Simulation summary

PBEsol predicts that Ba2ZrHfO6 [Fm-3m] has a volume of 14 Å³/atom.
MACE-MPA-0 (machine-learned potential) predicts that alpha-quartz SiO2 [P3221] has a formation energy of -3.0 eV/atom. As measured, SiO2 (P3221) has a formation enthalpy of -910.7 kJ/mol (c II, 298.15 K, crystalline form stable below 848 K).
PET-OMat-S+D3(BJ) (machine-learned potential) gives lead at the bismuth position (site 2 of 3) in nevskite (bismuth monoselenide) (1 in 18) a substitution energy of -0.5 eV.
PBE+D3(BJ) gives Ca2Cl3Br [P-6m2, hexagonal] a theoretical smallest direct gap of 4.075 eV.
optB88-vdW predicts that iron at the molybdenum position in 3R-molybdenum ditelluride (25% Fe) has a theoretical gap between filled and empty levels of 0.000 eV.
PBE predicts that HfZrTiSiO8 [I-4m2] has an elastic constant C33 of 406.4 GPa, an elastic constant C44 of 54.87 GPa, a highest zone-centre vibration of the computed cell of 927.8 cm⁻¹, an energy of mixing from Zr2TiSiO8 and Hf2TiSiO8 in the I-4m2 structure of -1.976 meV/atom, a Poisson's ratio (Hill average) of 0.336 and a longitudinal speed of sound in a polycrystal of 7.333 km/s.
LAK gives MgBe2As2(11-20) surface [P-3m1, trigonal] (11.3 Å film) (remark: doubtful: it includes the strain energy of another functional's geometry) a surface energy of 0.6 J/m2.
PBEsol predicts that 4H-zinc selenide(10-10) surface (10.3 Å film) has a surface energy of 0.5 J/m2. In the lab, ZnSe (F-43m) shows a surface energy of 0.6 J/m² ((110) face, fracture energy, fracture experiments).